Simulation summary

compound & system & method & average DOS within approximately ±0.2 eV of the Fermi level [states/eV per atom] & mean magnitude of the group velocity on the Fermi surface [10⁵ m/s] \\
\hline
B2 TiRu & [111] axis strained uniaxially by +1.5% & v2-sregTM & 0.244 & 7.113 \\